Calculated properties

Calculations on the loss of H⁺ from [Y(H2PO4)(H2O)7]²⁺ to form [Y(HPO4)(H2O)7]⁺ in aqueous solution (ligand, in any protonation state: phosphate) with r²SCAN-D4/SMD//B3LYP-D4 with 12 explicit outer waters (remark: the same calculation in ωB97M-V/SMD missed its lab check; the method's mean absolute error on like measurements is 2.6 log units) yield a pKa at 25 °C of -1.8.
Calculations on an extra Ga atom in amorphous Ti42Si8N50 (relaxed from the largest voids, mean over sites) with RPBE on r²SCAN geometries (remark: not checked against measurements; a learned potential made the glass; the glass settled further at some sites) yield a solution energy (against bulk Ga) of 0.63 eV.
With transition-state theory on RPBE//r²SCAN+rVV10, we obtain for the reaction SiCl3* → SiCl2* + Cl* (further dissociation; following Si2Cl6 → SiCl3* + SiCl3*; the grafted Si is bonded to one N of the surface; SiCl3 = trichlorosilyl) on bare β-Si3N4(0001) (1.50 nm² cell) (remark: not checked against measurements; the starting surface has a lower form) a log10 of the rate constant of crossing the barrier in s⁻¹ (100 °C) of 4.9, a log10 of the rate constant of crossing the barrier in s⁻¹ (200 °C) of 6.5, a log10 of the rate constant of crossing the barrier in s⁻¹ (300 °C) of 7.6 and a log10 of the rate constant of crossing the barrier in s⁻¹ (400 °C) of 8.3.
Calculations on Si on Hf's site next to Si on Hf's site in monoclinic HfO2 [P21/c] (in its lowest form at each charge) with hybrid DFT (HSE06) (remark: the supercell may bias an open shell's anisotropy; not checked against measurements) yield a change in formation energy at a hydrostatic volume change of -1.5% (charge +1, Fermi level at the valence band top) of -51 meV, a change in formation energy at a hydrostatic volume change of +1.5% (charge +1, Fermi level at the valence band top) of 4 meV, a change in formation energy at +2% biaxial strain in the (001) plane (charge +1, Fermi level at the valence band top) of 24 meV, a change in formation energy at -1% strain under uniaxial stress along [100] (charge +1, Fermi level at the valence band top) of -5 meV and a change in formation energy at +1% strain under uniaxial stress along [100] (charge +1, Fermi level at the valence band top) of -17 meV.
Calculations on the band of the antisymmetric C-H stretch of CH3 bonded to O (2 modes per cell) at the reacting site after the step O-H* + Hf(MeCp)2Me(OMe) → O-Hf(MeCp)Me(OMe)* + MeCpH on α-cristobalite SiO2(101) slab bearing 4.9 single silanols (≡Si-OH) per square nanometer of surface (1.6 nm² per periodic cell) with r²SCAN+rVV10 (remark: such values missed their lab check in r2SCAN+rVV10; the product may have lower forms) yield a harmonic wavenumber (intensity-weighted mean) of 3069 cm-1, an anharmonic wavenumber (Morse estimate) of 2938 cm-1 and a harmonic wavenumber with D in place of H of 2277 cm-1.
With r²SCAN molecular dynamics, we obtain for the recoil ejection of MoCl from the surface of ML MoS2:Cl (Cl in place of S, 1.4 per nm²) (outward-normal kick to the whole MoCl group incl. shared ligands, 5 Mo-S and 2 Cl-Mo bonds to the surface, Mo 1.77 Å below the highest atom, 1.40 nm² cell, 0 K, one trajectory, 15.32 eV recoil) a rise of the MoCl (at 119.5 fs) of 3.55 Å, a rise of the MoCl (at 145.48 fs) of 4.08 Å, a rise of the MoCl (at 170.59 fs) of 4.51 Å, a rise of the MoCl (at 203.83 fs) of 5.01 Å, a rise of the MoCl (at 242.3 fs) of 5.50 Å and a rise of the MoCl (at 289.01 fs) of 6.02 Å.
With HSE06 on r²SCAN geometries, we obtain for lead-doped 3C-SiC (F-43m) with [Pb_C] = 7.6×10²⁰ cm⁻³ (1.56% of that sublattice) (neutral dopants in a periodic supercell, undoped r2SCAN lattice parameters, without SOC) (remark: not checked against measurements) a calculated mean energy of the second-lowest impurity band in the gap (above the valence band edge) of 1.27 eV, a calculated bottom of the second-lowest impurity band in the gap (above the valence band edge) of 1.18 eV, a calculated top of the second-lowest impurity band in the gap (above the valence band edge) of 1.42 eV, a filling of the second-lowest impurity band in the gap of 100 %, a share on Pb of the second-lowest impurity band in the gap of 31 % and a share on Pb's neighbors of the second-lowest impurity band in the gap of 21 %.
With hybrid DFT (HSE06), we obtain for a Ni-on-Hf substitution (Ni_Hf) in zircon-type HfSiO4 (lowest-energy configuration for each charge state) (remark: the supercell may bias an open shell's anisotropy; not checked against measurements) a lowest principal value of the elastic dipole (positive if it expands the crystal) (charge -1, Fermi level at the valence band top) of -6.8 eV, a middle principal value of the elastic dipole (positive if it expands the crystal) (charge -1, Fermi level at the valence band top) of -5.0 eV and a highest principal value of the elastic dipole (positive if it expands the crystal) (charge -1, Fermi level at the valence band top) of 0.3 eV.
With HSE06 on r²SCAN geometries, we obtain for the O atom (of those within 4 Å) whose 1s level changes most at an O vacancy (charge +2) in amorphous ternary oxide containing indium and gallium in a mole ratio of 1 to 1 (remark: such values missed their lab check; a learned potential made the glass; some sites aren't minima in HSE06; some sites include a lasting rearrangement of the glass) a size of the quadrupole coupling C_Q of ¹⁷O (mean over 38 sites) of 4.14 MHz, a size of the quadrupole coupling C_Q of ¹⁷O (lowest of 38 sites) of 1.60 MHz, a size of the quadrupole coupling C_Q of ¹⁷O (highest of 38 sites) of 7.18 MHz, a scatter (1σ) of the size of the quadrupole coupling C_Q of ¹⁷O (over 38 sites) of 1.64 MHz, a size of the quadrupole coupling C_Q of ¹⁷O (mean over the 10 sites where it's bonded to 2 In and 1 Ga) of 5.56 MHz and a size of the quadrupole coupling C_Q of ¹⁷O (mean over the 3 sites where it's bonded to 2 In and 2 Ga) of 2.81 MHz.
With PBEsol ΔSCF on r²SCAN+rVV10 geometries, we obtain for a C atom (in CH2; bonded to 2 H, and to 2 Al of the surface) of the adsorbed product of the step Me* → CH2* + H* (earlier: Me is adsorbed alone) on pristine aluminum (111) substrate (adsorbate coverage of 0.91 per nm²) (remark: its lab check passed, but had no case like this; the product may have lower forms) a core-level C 1s binding energy (from the Fermi level, calibrated to one measured line) of 282.73 eV.
Calculations on a 16-formula-unit rock-salt MgO cell with 1 Zr on the Mg sublattice and 1 empty Mg site (lowest-energy ordering found, zero-stress cell, space group I4/mmm, pseudocubic lattice parameters a ≤ b ≤ c, single domain at 0 K under fixed strain) with DFT-PBEsol (remark: not checked against measurements; r2SCAN+rVV10 misses the rise in permittivity seen in real (Be,Mg)O films) yield a permittivity between fields of ±1 MV/cm (along c) of 12.2, a polarization induced by 1 MV/cm (along c) of 0.99 μC/cm² and an energy density stored at 1 MV/cm (along c) of 0.50 J/cm³.
Calculations on interstitial Si (Si_i) in 3C-SiC (M_tot = 1 μ_B at q = +3, M_tot = 2 μ_B at q = +2) with DD-r²SCAN (remark: the spin is unsure; depends on the cell's size; such values missed their lab check) yield an emission width at 0 K (electron capture at charge +3) of 0.26 eV and an emission width at 0 K (hole capture at charge +2) of 0.28 eV.
Calculations on the reaction Ir(C2H4)2(acac)(g) + 1.528 B2H6(g) → Ir(s) + 1/2 Hacac(g) + 11/6 CH3CHCH2(g) + CO(g) + 55/18 BH3(g) (Hacac: acetylacetone (enol), acac: acetylacetonate) with CCSD(T) with measured sublimation enthalpies yield a reaction enthalpy at 298 K of 2.42 eV.
With rev-vdW-DF2 on r²SCAN+rVV10 geometries, we obtain for lone Ag adatom on a suspended 1H-MoS2 sheet, one layer thick, strained 2% in biaxial tension, with two nearest S vacancies on opposite surfaces (remark: the same calculation in r2SCAN+rVV10 missed its lab check) an energy relative to an adatom on the pristine sheet (at the transition state for passing through) of 1.20 eV.
Calculations on the reaction SiH3N(CH3)2* → N(CH3)2* + SiH3* on Si-terminated MnP-type RhSi(011) (axes b < a < c) precovered with 7.6 Cl per nm² (slab cell with a surface area of 1.58 nm²) with harmonic transition-state theory on optB88-vdW//rev-vdW-DF2 (remark: the same calculation in rev-vdW-DF2 missed its lab check on clean surfaces' barriers; the layer rearranges into a higher form than its reference, and a lower one may exist; may be too fast, as any rise to the separated fragments isn't counted) yield a log10 of the forward rate constant in s⁻¹ (200 °C) of 7.8, a log10 of the forward rate constant in s⁻¹ (300 °C) of 8.7 and a log10 of the forward rate constant in s⁻¹ (400 °C) of 9.3.
With RPBE, we obtain for interstitial P (P_i) diffusion in Co [P63/mmc] (ferromagnetic, bottleneck saddle for two-dimensional diffusion in the (001) plane, P surrounded by 6 Co, Co relaxed away from perfect-lattice positions) a shortest P-Co distance of 1.97 Å, a distance of P from the nearest ideal Co site (a vacated one) of 0.98 Å and a length of P's hop of 1.35 Å.